DFT results

| Crystal | System | Theory | Longest As bond length in the first coordination shell [Å] | avg. transverse strain εT [%] |
|---|---|---|---|---|
| löllingite (iron diarsenide) | uniaxial strain ε = +3% along [100] | GGA-PBEsol | 2.546 | -0.752 |